Li$_{4}$SrN$_{2}$ in I4$_{1}$/amd by HSE06 -> computed least direct gap 2.11 eV
CaLu$_{2}$Po$_{4}$ in Cmmm by r2SCAN+rVV10 -> formation energy -1.20 eV/atom
SrGeN$_{2}$ in I-42d by r2SCAN -> hole mass in the heaviest direction 2.93 mₑ, holes' distance to the next band at their edge 0.43 eV, electrons' least distance to the next band, among the states near their edge 0.79 eV, holes' least distance to the next band, among the states near their edge 0.34 eV
K2Mg8Cd9 in R-3m by r2SCAN -> density 4.62 g/cm³, energy above competing phases 22 meV/atom, cohesive energy 1.39 eV/atom, states at Fermi level 0.34 per eV per atom